{"compound": "TiMo2VS8", "space_group": "P3m1", "system": "Ta substituting for Mo (site 1 of 2), 1 in 6", "method": "PBEsol+DMFT", "largest persistent d-electron local moment in the paramagnet [μB]": 0.520, "highest instantaneous on-site magnetic moment of the d electrons [μB]": 1.821}
{"compound": "MgNi2Si2 (magnesium nickel silicide)", "system": "thin (100)-oriented layer, film thickness ~11 Å, plane indexed on the ordered lattice, In replacing the outermost Mg atoms", "method": "PBEsol+DMFT", "largest persistent d-electron local moment in the paramagnet [μB]": 0.051, "highest instantaneous on-site magnetic moment of the d electrons [μB]": 0.965, "quasiparticle mass renormalization": 1.127}
{"compound": "Fe-Al compound Fe3Al", "space_group": "Fm-3m", "system": "Au substituting for Al (Au_Al), 1/8 substitution", "method": "PBEsol+DMFT", "largest persistent d-electron local moment in the paramagnet [μB]": 2.333, "highest instantaneous on-site magnetic moment of the d electrons [μB]": 2.625}
{"compound": "L12 CrPt3", "space_group": "Pm-3m", "system": "Ag substituting for Pt, 1 in 24", "method": "PBEsol+DMFT", "largest persistent d-electron local moment in the paramagnet [μB]": 3.455, "highest instantaneous on-site magnetic moment of the d electrons [μB]": 3.716}
{"compound": "LaCrOSe2", "space_group": "C2/m", "system": "Pt substituting for Cr (Pt_Cr) (12-fold site), 1/6 substitution", "method": "PBEsol+DMFT", "largest persistent d-electron local moment in the paramagnet [μB]": 3.377, "highest instantaneous on-site magnetic moment of the d electrons [μB]": 3.584}
{"compound": "Rh-Co-Ni-Al compound RhCoNiAl3", "space_group": "P3m1", "system": "In substituting for Al (In_Al) (next to 6 Al, 3 Co, 2 Ni and 3 Rh), 11.1% In doping", "method": "PBEsol+DMFT", "largest persistent d-electron local moment in the paramagnet [μB]": 0.401, "highest instantaneous on-site magnetic moment of the d electrons [μB]": 1.371}
{"compound": "Fe3SnGe (iron tin germanide)", "space_group": "R-3m", "method": "PBEsol+DMFT", "largest persistent d-electron local moment in the paramagnet [μB]": 1.389, "highest instantaneous on-site magnetic moment of the d electrons [μB]": 2.126, "quasiparticle mass renormalization": 3.378}
{"compound": "Ir-Ru compound IrRu8", "space_group": "I4/mmm", "method": "PBEsol+DMFT", "largest persistent d-electron local moment in the paramagnet [μB]": 0.127, "highest instantaneous on-site magnetic moment of the d electrons [μB]": 1.587, "quasiparticle mass renormalization": 1.188}
{"compound": "V-Cr-Co-Rh compound VCr2CoRh4", "space_group": "I4/mmm", "method": "PBEsol+DMFT", "largest persistent d-electron local moment in the paramagnet [μB]": 1.411, "highest instantaneous on-site magnetic moment of the d electrons [μB]": 2.507, "quasiparticle mass renormalization": 2.075}
{"compound": "Ni2SiO4 spinel", "method": "PBEsol+DMFT", "largest persistent d-electron local moment in the paramagnet [μB]": 1.876, "highest instantaneous on-site magnetic moment of the d electrons [μB]": 1.908}
{"compound": "CoPt6Sn", "space_group": "P4/mmm", "system": "neutral Sn vacancy, 32-atom cell", "method": "PBEsol+DMFT", "largest persistent d-electron local moment in the paramagnet [μB]": 1.884, "highest instantaneous on-site magnetic moment of the d electrons [μB]": 2.029}
{"compound": "Mn-Fe-Co compound MnFe2Co3", "space_group": "P4/mmm", "system": "(110) face, slab thickness = 8.0 Å", "method": "PBEsol+DMFT", "largest persistent d-electron local moment in the paramagnet [μB]": 3.802, "highest instantaneous on-site magnetic moment of the d electrons [μB]": 3.910}
{"compound": "Cs2InCrI6 (cesium indium chromium iodide)", "space_group": "Fm-3m", "system": "neutral missing Cs atom (V_Cs), 40-atom supercell", "method": "PBEsol+DMFT", "remark": "not the ground state", "largest persistent d-electron local moment in the paramagnet [μB]": 3.957, "highest instantaneous on-site magnetic moment of the d electrons [μB]": 4.092}
{"compound": "Hf-Ta-Mn compound Hf3TaMn4", "space_group": "P4/mmm", "method": "PBEsol+DMFT", "largest persistent d-electron local moment in the paramagnet [μB]": 0.548, "highest instantaneous on-site magnetic moment of the d electrons [μB]": 1.945, "quasiparticle mass renormalization": 1.436}
{"compound": "TiCuAgF8 (titanium copper silver fluoride)", "space_group": "P3m1", "method": "PBEsol+DMFT", "largest persistent d-electron local moment in the paramagnet [μB]": 0.983, "highest instantaneous on-site magnetic moment of the d electrons [μB]": 0.994, "quasiparticle mass renormalization": 1.000}
{"compound": "Mg5CuO6 (magnesium copper oxide)", "space_group": "C2/m", "method": "PBEsol+DMFT", "largest persistent d-electron local moment in the paramagnet [μB]": 0.947, "highest instantaneous on-site magnetic moment of the d electrons [μB]": 0.974}
{"compound": "L21 FeCo2Ga", "system": "(110) face, slab thickness = 4.0 Å", "method": "PBEsol+DMFT", "largest persistent d-electron local moment in the paramagnet [μB]": 2.511, "highest instantaneous on-site magnetic moment of the d electrons [μB]": 2.736}
{"compound": "La2Nb2O5S2", "space_group": "I4/mmm", "system": "N substituting for O (4-fold site), 10% N", "method": "PBEsol+DMFT", "largest persistent d-electron local moment in the paramagnet [μB]": 0.289, "highest instantaneous on-site magnetic moment of the d electrons [μB]": 1.490}
{"compound": "Ti-Mn-Pt-Al compound TiMnPtAl", "space_group": "F-43m", "method": "PBEsol+DMFT", "largest persistent d-electron local moment in the paramagnet [μB]": 0.147, "highest instantaneous on-site magnetic moment of the d electrons [μB]": 1.752}
{"compound": "MnTe4 (manganese telluride)", "space_group": "P4/mcc", "method": "PBEsol+DMFT", "remark": "not the ground state", "largest persistent d-electron local moment in the paramagnet [μB]": 3.183, "highest instantaneous on-site magnetic moment of the d electrons [μB]": 3.433}
{"compound": "CrSn4Se8 (chromium tin selenide)", "space_group": "R-3m", "system": "neutral B interstitial (B_i), 26-atom supercell", "method": "PBEsol+DMFT", "largest persistent d-electron local moment in the paramagnet [μB]": 3.566, "highest instantaneous on-site magnetic moment of the d electrons [μB]": 3.757}
{"compound": "Fe-Ir compound Fe3Ir", "space_group": "R-3m", "system": "Pt substituting for Ir (Pt_Ir), 1/8 substitution", "method": "PBEsol+DMFT", "largest persistent d-electron local moment in the paramagnet [μB]": 2.246, "highest instantaneous on-site magnetic moment of the d electrons [μB]": 2.596}
{"compound": "Fe-Co-Pt compound Fe3Co2Pt", "space_group": "P-3m1", "system": "(10-10) face, slab thickness = 3.5 Å", "method": "PBEsol+DMFT", "largest persistent d-electron local moment in the paramagnet [μB]": 2.834, "highest instantaneous on-site magnetic moment of the d electrons [μB]": 2.957}
{"compound": "Zr-Ir-Co compound ZrIrCo4", "space_group": "F-43m", "method": "PBEsol+DMFT", "largest persistent d-electron local moment in the paramagnet [μB]": 0.720, "highest instantaneous on-site magnetic moment of the d electrons [μB]": 1.581}